Calculated properties

| Compound | Symmetry | Method | Energy of mixing from Cd4Se3Te and Cd4S3Te in the Cm structure [meV/atom] |
|---|---|---|---|
| Cd4SeS2Te | Cm | DFT (LDA) | 1.315 |